Computed values

When the recoil ejection of Al from the surface of clean (110) surface of RuAl (kick along the outward normal to the Al atom, which has 6 Al-Ru and 4 Al-Al bonds to the surface and lies 0.01 Å below the highest atom, 1.00 nm² cell at 0 K, one trajectory after a recoil of 7.821 eV) is calculated with r²SCAN molecular dynamics, the greatest force pulling the Al back is 2.62 eV/Å, the rise of the Al at the greatest force is 1.52 Å, the angle of its flight from the normal (as the Al comes clear) is 0 degrees, the kinetic energy of its lateral motion (as the Al comes clear) is 0.00 eV, the kinetic energy of the slab (as the Al comes clear) is 0.22 eV and the largest displacement in the slab (as the Al comes clear) is 0.17 Å.